Simulation summary

Task: estimate the PBEsol result for $\mathrm{P_{i}}$ in c-BN (in the lowest form on its migration path) (remark: a rival form or path lies close; not checked against measurements).
Answer: relaxation volume (charge +1, Fermi level at the valence band top) 16.7 Å³ and relaxation volume (charge +1, Fermi level at the conduction band bottom) 17.1 Å³

Q: What does r2SCAN-D4//ωB97X-D3(BJ) give for the gas-phase ion-pair formation e⁻ + Te(NHMe)(NEtMe) → Te(NEtMe)⁻ + NHMe⁺ (rearranged) + e⁻ (remark: not checked against measurements)?
A: The thermochemical threshold energy at 0 K is 6.37 eV.

Task: estimate the r2SCAN+rVV10//rev-vdW-DF2 result for the decomposition of surface-bound CH$_3$CH$_2$OH to surface-bound CH$_3$CH$_2$O and H on Rh(111) with 9.9 coadsorbed F atoms per nm² (1.01 nm² cell) (remark: the same calculation in rev-vdW-DF2 missed its lab check on clean surfaces' barriers; the barrier may be too high, as the path starts above the reactants' lowest state; the slab's lower magnetic state isn't used).
Answer: activation barrier from the adsorbed reactant 2.12 eV, reverse activation barrier from the separately adsorbed products 1.36 eV, energy of the transition state relative to the gas-phase reactant 0.30 eV and energy of the transition state less that on the clean surface, both relative to the gas 0.40 eV

Task: estimate the LAK on r2SCAN geometries result for an O atom (bonded to 4 In; 3.98 Å from the defect) at an O vacancy holding one H (charge +1; as H on metal; the missing O was bonded to 4 In; nearest metals In at 2.1 Å, In at 2.1 Å, In at 2.4 Å, In at 2.5 Å and In at 3.5 Å) in am-In$_2$O$_3$ (remark: such values missed their lab check; a learned potential made the glass).
Answer: quadrupole coupling C_Q of ¹⁷O -1.95 MHz

Q: What does binary-encounter-Bethe (BEB) theory on G0W0 levels//ωB97X-D3(BJ) give for gaseous AlMe(O2CH) (name: (formato)(methyl)aluminium) (remark: not checked against measurements)?
A: The total electron-impact ionization cross section at 8 eV is 0.0627 Å², the total electron-impact ionization cross section at 10 eV is 0.430 Å², the total electron-impact ionization cross section at 12 eV is 0.838 Å², the total electron-impact ionization cross section at 15 eV is 1.92 Å², the total electron-impact ionization cross section at 20 eV is 4.26 Å² and the total electron-impact ionization cross section at 30 eV is 7.71 Å².

Q: What does r2SCAN ΔSCF give for the metal atom (of those within 4 Å) whose 1s level changes most at an O vacancy (charge +2) in amorphous InGaZnO4 of low density (4.75 g/cm³) (remark: not checked against measurements; a learned potential made the glass; without the cell's charged background, about 0.2 eV higher per unit of positive charge; some sites include a lasting rearrangement of the glass)?
A: The core-level Zn 2p binding-energy shift (relative to its element's mean in the defect-free film, mean over 14 sites where that is Zn) is 0.60 eV, the core-level Zn 2p binding-energy shift (relative to its element's mean in the defect-free film, lowest of 14 sites where that is Zn) is -0.08 eV and the core-level Zn 2p binding-energy shift (relative to its element's mean in the defect-free film, highest of 14 sites where that is Zn) is 1.62 eV.

Task: estimate the r2SCAN+rVV10 result for the etch step (*O)3Si(OCH3) + HF(g) → (*O)2SiF(OCH3) + *OH (HF breaking the Si-O back bond) on α-cristobalite SiO2(101) with 4.9 OCH3 per nm² (1.63 nm² cell).
Answer: highest occupied level of the slab (before the step, relative to vacuum) -6.72 eV, lowest unoccupied level of the slab (before the step, relative to vacuum) -0.48 eV and change in the cell's outward dipole (at the transition state, from the surface before the step) -0.07 e Å

Q: What does r2SCAN-D4//ωB97X-D3(BJ) give for the gas-phase ligand exchange SnCl2 + Si(CH3)3(N(CH3)2) → Sn(N(CH3)2)Cl + SiCl(CH3)3 (remark: not checked against measurements)?
A: The activation enthalpy at 298 K (from separated reactants, singlet path) is 48.0 kJ/mol.

Q: What does rev-vdW-DF2 give for the reaction CH3N(CH)NH2* → CH3NCH* + NH2* on W(110) (remark: this method missed its lab check)?
A: The activation barrier from the adsorbed reactant is 0.28 eV.

Task: estimate the HISS result for a Ga dangling bond (backed by two As and one O) with added OH near the interface of Al2O3 on cation-terminated In0.5Ga0.5As(001) (0.3 Å into the In0.5Ga0.5As from interface 2, the lower cation-terminated (001) face of In0.5Ga0.5As against Al2O3) (remark: one site in one model; the site was built around H, so may be tight; a lower structure may be missing; the passivant also bonds to other atoms; not checked against measurements).
Answer: passivation reaction energy (negative if exothermic) exchanging atoms with O2 molecules and H2 molecules (Fermi level at mid-gap of In0.5Ga0.5As) -3.31 eV and passivation reaction energy (negative if exothermic) from H2O, releasing 1/2 H2 (Fermi level at mid-gap of In0.5Ga0.5As) -0.55 eV

Task: estimate the harmonic transition-state theory on optB88-vdW//rev-vdW-DF2 result for adsorbed SiH$_2$I$_2$ → adsorbed SiHI$_2$ + adsorbed H on Co/Si-terminated CoSi(100) bearing 3.2 Me-amd ligands per nm² (1.56 nm² cell, Me-amd: N,N'-dimethylacetamidinate) (remark: the same calculation in rev-vdW-DF2 missed its lab check on clean surfaces' barriers; it may split as it lands; the layer has a lower arrangement that the search missed; the barrier may be too low, as DFT didn't follow the whole path).
Answer: log10 of the forward rate constant in s⁻¹ (200 °C) 4.4, log10 of the forward rate constant in s⁻¹ (300 °C) 5.7 and log10 of the forward rate constant in s⁻¹ (400 °C) 6.7

Task: estimate the PBE0-D3(BJ)//ωB97X-D3(BJ) result for the gas-phase protolysis WH2Cp2 + HBr → WHCp2Br + H2 (remark: the same calculation in ωB97M-V missed its lab check on transition metals' reaction enthalpies).
Answer: reaction enthalpy at 298 K -67.4 kJ/mol

Q: What does DD-PBE0 on r2SCAN geometries give for a single Co interstitial in silicon-rich amorphous SiN:H with 13% H content (charge 0, mean over cells) (remark: not checked against measurements; the glass is a bond-switching model; charge or spin leaves the guest in some cells; an electronic state is unsure; a lower path may be missing)?
A: The barrier to migrate 10 Å from its lowest site is 2.42 eV.

Task: estimate the r2SCAN+rVV10 on r2SCAN geometries result for one Ti interstitial in organosilicate glass (SiCOH) with one CH3 per Si (charge 0, mean over cells' lowest sites) (remark: not checked against measurements; the glass is a bond-switching model).
Answer: solution energy (against bulk Ti) 1.73 eV and solution energy (against a free Ti atom) -3.15 eV

Q: What does PBEsol on HSE06 geometries give for the $\mathrm{W_{Hf}}$–$\mathrm{La_{Zr}}$ complex in HfZrO$_4$ in Pc, no. 7 (polar orthorhombic phase, Hf and Zr in alternate (001) planes, charge -3, spin 1, about C1 symmetry)?
A: The net spin on all the Hf atoms is 0.11 electrons, the net spin on all the La atoms is 0.01 electrons, the net spin on all the O atoms is 0.51 electrons, the net spin on all the W atoms is 1.32 electrons and the net spin on all the Zr atoms is 0.04 electrons.

Task: estimate the r2SCAN ΔSCF on r2SCAN+rVV10 geometries result for a C atom (in C12H10Co2O6; bonded to 3 H and C; one of 3 alike) of reacted dicobalt hexacarbonyl tert-butylacetylene (rearranged) on bare Al(111) slab (coverage 0.91 per nm²) (remark: not checked against measurements; other products may be lower; the hole is probably overscreened in this small cell; a charge-transfer final state, so the main line may lie higher).
Answer: core-level C 1s binding-energy shift (relative to C bonded to 3 H and C in gaseous CCTBA, after adding the adsorbate-free surface's work function) -1.27 eV and final-state (screening) part of the C 1s shift (relative to C bonded to 3 H and C in gaseous CCTBA, after adding the adsorbate-free surface's work function) -1.08 eV

Q: What does r2SCAN give for a Ga atom (neighbours O at 1.87, 1.93, 2.00, 2.00 and 2.02 Å; nearest metal Ga at 2.77 Å; 2.17 Å from the defect) at an O vacancy (charge +2; the missing O was bonded to 1 In and 2 Ga; nearest metals In at 1.8 Å, Ga at 2.2 Å, Ga at 2.5 Å, In at 3.2 Å and Ga at 3.5 Å) in non-crystalline In–Ga–Zn oxide with [In]:[Ga]:[Zn] = 1:4:1 (remark: not checked against measurements; a learned potential made the glass; includes a lasting rearrangement of the glass; without the cell's charged background, about 0.2 eV higher per unit of positive charge; with the core hole its sign may differ)?
A: The initial-state Ga 1s binding-energy shift (relative to its element's mean in the defect-free film) is 0.39 eV and the initial-state Ga 1s binding-energy shift (relative to the same atom without the defect) is 0.56 eV.

Task: estimate the HSE06 on r2SCAN geometries result for an H atom (neighbours Ga at 1.67 Å (which has 4 O), In at 2.06 Å (5 O); nearest O at 2.55 and 2.74 Å; H at 2.26 Å) at an O vacancy holding two H (charge 0; as two H on metals; the missing O was bonded to 1 In and 2 Ga; nearest metals Ga at 1.9 Å, Ga at 2.0 Å, In at 2.5 Å, In at 3.1 Å and In at 3.3 Å) in amorphous In-Ga-O with In:Ga = 2:1 (remark: such values missed their lab check, which had only other elements; a learned potential made the glass).
Answer: quadrupole coupling C_Q of ²H 0.075 MHz and field-gradient asymmetry η 0.07

Task: estimate the LAK on r2SCAN geometries result for an In atom (bonded to 5 O; 2.95 Å from the defect) at an O vacancy holding one H (charge -1; as H on metal; the missing O was bonded to 3 In and 1 Zn; nearest metals In at 2.1 Å, Zn at 2.3 Å, In at 2.4 Å, In at 2.4 Å and In at 3.1 Å) in amorphous In-Ga-Zn oxide (In:Ga:Zn = 1:3:6) (remark: such values missed their lab check, which had only other elements; a learned potential made the glass; it may ionize in a larger cell; metals trap two of the electrons, and in HSE06 such forms are almost never as stable as charge +1).
Answer: quadrupole coupling C_Q of ¹¹⁵In 153 MHz

Task: estimate the LAK on r2SCAN geometries result for a Zn atom (bonded to 4 O; 3.82 Å from the defect) at interstitial H (charge +1; as a hydroxyl; nearest metals Zn at 2.3 Å, Zn at 2.3 Å, Zn at 2.5 Å, Zn at 2.6 Å and Zn at 2.6 Å) in amorphous Ga-Zn-O with Ga:Zn = 1:5 (remark: such values missed their lab check; a learned potential made the glass).
Answer: quadrupole coupling C_Q of ⁶⁷Zn 20.5 MHz

Q: What does HSE06 give for the $\mathrm{Zn_{Ga}}$–$\mathrm{Fe_{Ga}}$ complex in monoclinic Ga$_2$O$_3$ (charge -1, spin 5/2, on the Ga site with 4 O at a mean 1.84 Å and the Ga site with 6 O at a mean 2.00 Å, about C1 symmetry, nucleus: Ga with 6 O at 1.89 to 2.09 Å, 3.02 Å from the atom with the most spin) (remark: the isotropic part lacks core polarization)?
A: The principal ⁶⁹Ga hyperfine value (smallest in size) is 6.44 MHz, the principal ⁶⁹Ga hyperfine value (middle in size) is 6.92 MHz and the principal ⁶⁹Ga hyperfine value (largest in size) is 9.25 MHz.

Task: estimate the G0W0@ωB97X-D3(BJ)//ωB97X-D3(BJ) result for gaseous GeMe3(OMe) (name: methoxytrimethylgermane).
Answer: binding energy of occupied level 7 (counted from the highest, with levels of like energy grouped) 14.8 eV, binding energy of occupied level 8 (counted from the highest, with levels of like energy grouped) 15.1 eV, binding energy of occupied level 9 (counted from the highest, with levels of like energy grouped) 15.2 eV and binding energy of occupied level 10 (counted from the highest, with levels of like energy grouped) 16.9 eV

Q: What does PBE0-D3(BJ) give for gaseous CH2CCHNH2?
A: The C-H distance is 1.09 Å, the shortest C-C distance is 1.300 Å, the longest C-C distance is 1.31 Å, the C-N distance is 1.40 Å and the N-H distance is 1.01 Å.

Task: estimate the HSE06 result for the $\mathrm{Si_{Al}}$–$\mathrm{Si_{Al}}$ complex in theta-Al$_2$O$_3$ in C2/m, no. 12 (charge -1, spin 1/2, on the Al site with 4 O at a mean 1.77 Å and the Al site with 6 O at a mean 1.93 Å, about Cs symmetry, nucleus: Al with 6 O at 1.84 to 1.98 Å, 3.23 Å from the atom with the most spin, mean of 2 alike) (remark: this charge is never the stable one).
Answer: quadrupole coupling eQVzz/h of ²⁷Al -4.30 MHz, field-gradient asymmetry η 0.56, net spin on the atom (in its Voronoi cell) 0.011 electrons, net s spin on the atom (in its PAW sphere) 0.004 electrons, net p spin on the atom (in its PAW sphere) 0.005 electrons and net d spin on the atom (in its PAW sphere) 0.002 electrons